Simulation summary

Task: estimate the r²SCAN+rVV10 result for the etch step *WF5 + *F → WF6(g) (the W is an adatom, and takes F from the terrace) on W(110) with 8.0 F per nm² on its terrace (1.13 nm² cell).
Answer: r(W-F) at the TS, bond formed 2.03 angstrom, W-F distance at the transition state, a bond that the reaction breaks, shorter of two 2.67 angstrom, W-F interatomic distance at the saddle point, longer of two bonds the reaction breaks 3.99 angstrom and lower bound on the barrier's imaginary frequency along the reaction coordinate at the transition state 84 cm^-1